formula  symmetry  case  lab value  functional  remark  result
WTi2CN2  Imm2  -  -  PET-OMAD-S (machine-learned potential)  -  lowest q = 0 optical phonon frequency ν_opt (minus sign if imaginary) 163.8 cm^-1
GeC (germanium carbide)  -  2D slab, +1.6% uniaxial strain along the shortest lattice vector  -  PBE+D3  -  lowest q = 0 optical phonon frequency ν_opt (minus sign if imaginary) 298.6 cm^-1
O3-NaRhO2  R-3m  -1.5% biaxial strain in the (0001) plane  -  DFT (PBEsol)  -  lowest q = 0 optical phonon frequency ν_opt (minus sign if imaginary) 179.2 cm^-1; relative permittivity εr (electronic contribution, averaged over directions) 6.589; mean long-wavelength refractive index 2.567
SnPbTe2  R-3m  -  -  DFT (PBEsol)  -  lowest q = 0 optical phonon frequency ν_opt (minus sign if imaginary) 36.25 cm^-1
Pb4CdSe3Te2  Cm  -  -  PET-OMAD-S (machine-learned potential)  -  lowest q = 0 optical phonon frequency ν_opt (minus sign if imaginary) 34.40 cm^-1
HfNI (hafnium nitride iodide)  -  2D slab, in-plane strain: +1%, biaxial  -  PET-OMat-S+D3(BJ) (machine-learned potential)  -  lowest q = 0 optical phonon frequency ν_opt (minus sign if imaginary) 61.12 cm^-1
Al2CuNi  P4/mmm  (001)-plane biaxial strain: +2.4%  -  PW91  -  lowest q = 0 optical phonon frequency ν_opt (minus sign if imaginary) 140.4 cm^-1
Al5LiS8  F-43m  -  -  AM05  -  lowest q = 0 optical phonon frequency ν_opt (minus sign if imaginary) 120.6 cm^-1
trigonal tellurium  -  -1.5% [1-100] uniaxial strain  -  PET-OMat-S+D3(BJ) (machine-learned potential)  -  lowest q = 0 optical phonon frequency ν_opt (minus sign if imaginary) 81.19 cm^-1
Si2GeSn  P-4m2  -2% uniaxial strain along [001]  -  MACE-MPA-0 (machine-learned potential)  -  lowest q = 0 optical phonon frequency ν_opt (minus sign if imaginary) 88.13 cm^-1
TaN (tantalum(III) nitride)  P6_3/mmc  -  -  optB86b-vdW  -  lowest q = 0 optical phonon frequency ν_opt (minus sign if imaginary) 118.3 cm^-1
tetragonal strontium titanium trioxide  I4/mcm  (001)-plane biaxial strain: -2.4%  unstrained SrTiO3 (Pm-3m): electronic permittivity = 6.1 (refractive index squared), refractive index = 2.49; unstrained SrTiO3 (phase not stated): size of the birefringence = 0.0024 (single crystal, fully 18O-substituted, approximate low-temperature maximum, under 1.40 kV/cm along [110], rotating analyzer)  DFT (PBE)  -  lowest q = 0 optical phonon frequency ν_opt (minus sign if imaginary) -193.8 cm^-1; relative permittivity εr (electronic contribution, averaged over directions) 6.312; mean long-wavelength refractive index 2.512; birefringence (ne − no) -0.028
NiCuIrRu  P4mm  -  -  SevenNet-l3i5 (machine-learned potential)  -  lowest q = 0 optical phonon frequency ν_opt (minus sign if imaginary) 103.0 cm^-1
HfTiS4  P2/m  +1.5% shear strain between [010] and [001]  -  PBE+D3(BJ)  -  lowest q = 0 optical phonon frequency ν_opt (minus sign if imaginary) -78.06 cm^-1
LaLi2  Fd-3m  -  -  WC  -  lowest q = 0 optical phonon frequency ν_opt (minus sign if imaginary) 63.47 cm^-1
Zr3HfO8  Immm  -  -  DFT (PBE)  -  lowest q = 0 optical phonon frequency ν_opt (minus sign if imaginary) 72.68 cm^-1
C11b Cr2Al  I4/mmm  +1% uniaxial strain along [110]  -  CHGNet 0.3.0 (machine-learned potential)  -  lowest q = 0 optical phonon frequency ν_opt (minus sign if imaginary) 169.8 cm^-1
Hf2MgO5  Cmcm  -  -  MACE-MPA-0 (machine-learned potential)  -  lowest q = 0 optical phonon frequency ν_opt (minus sign if imaginary) 61.38 cm^-1
Al2PSb  R3m  +2% biaxial strain in (0001), no Poisson relaxation  -  DFT (PBE)  -  lowest q = 0 optical phonon frequency ν_opt (minus sign if imaginary) 77.10 cm^-1
half-Heusler MnNiSb  F-43m  -  -  PET-OMat-S (machine-learned potential)  -  lowest q = 0 optical phonon frequency ν_opt (minus sign if imaginary) 177.2 cm^-1
CuAu-ordered GaInSb2  P-4m2  under +3.6% shear between [100] and [001]  -  MACE-MPA-0 (machine-learned potential)  -  lowest q = 0 optical phonon frequency ν_opt (minus sign if imaginary) 49.20 cm^-1
MoWS3Te  P3m1  (0001)-plane biaxial strain: +1.5%  -  PBE+D3(BJ)  -  lowest q = 0 optical phonon frequency ν_opt (minus sign if imaginary) 33.41 cm^-1
ZnAu  P6_3/mmc  -  -  DFT (PBE)  -  lowest q = 0 optical phonon frequency ν_opt (minus sign if imaginary) 69.07 cm^-1
TiCrS4  Cmmm  -  -  PET-OMat-S (machine-learned potential)  -  lowest q = 0 optical phonon frequency ν_opt (minus sign if imaginary) 44.25 cm^-1
GaBP2  R3m  -  -  vdW-DF-C09  -  lowest q = 0 optical phonon frequency ν_opt (minus sign if imaginary) 121.0 cm^-1
Cu5AgNiPt  Pmm2  -  -  SevenNet-0 (machine-learned potential)  -  lowest q = 0 optical phonon frequency ν_opt (minus sign if imaginary) 81.38 cm^-1
In2SeS  -  2D slab, in-plane strain: +2%, biaxial  -  DFT-LDA  -  lowest q = 0 optical phonon frequency ν_opt (minus sign if imaginary) 39.83 cm^-1
ZrHf  P-6m2  +2% biaxial strain in (0001), no Poisson relaxation  -  SevenNet-l3i5 (machine-learned potential)  -  lowest q = 0 optical phonon frequency ν_opt (minus sign if imaginary) 67.92 cm^-1
MgCdCl4  P2/m  -  -  PET-OMat-S+D3(BJ) (machine-learned potential)  -  lowest q = 0 optical phonon frequency ν_opt (minus sign if imaginary) 66.03 cm^-1
hexagonal-diamond germanium  P6_3/mmc  +3% uniaxial deformation along [11-20], cell otherwise fixed  -  Tersoff (force field)  -  lowest q = 0 optical phonon frequency ν_opt (minus sign if imaginary) 107.3 cm^-1
LiRb5S6  Amm2  -  -  SevenNet-0+D3(BJ) (machine-learned potential)  doubtful: it relaxed to a cell whose proportions differ from the given one's by over 8%  lowest q = 0 optical phonon frequency ν_opt (minus sign if imaginary) -85.26 cm^-1
hexagonal cadmium(II) selenide  -  -  -  MACE-MPA-0+D3(BJ) (machine-learned potential)  -  lowest q = 0 optical phonon frequency ν_opt (minus sign if imaginary) 29.56 cm^-1